copper dialuminide [I4/mcm], Ti-N pair (Ti on Al's site and interstitial N), θ phase, 96-atom host supercell
functional: DFT (r2SCAN)
Ti–N separation in the most stable configuration found: 4.54 angstrom

gas-phase protolysis Ti(N(CH3)2)4 + (CH3)2NNH2 → Ti(CH3N(CH3)NH)(N(CH3)2)3 + HN(CH3)2
functional: ωB97X-D3(BJ)
r(Ti–N) for the bond formed in the first product: 1.92 angstrom
Ti-N Mayer BO (bond formed, product 1): 1.02
Ti Hirshfeld charge (first product): 0.48 e
distance between the newly bonded H and N atoms in the second product: 1.01 angstrom
H–N Mayer bond order in the second product (new bond): 0.98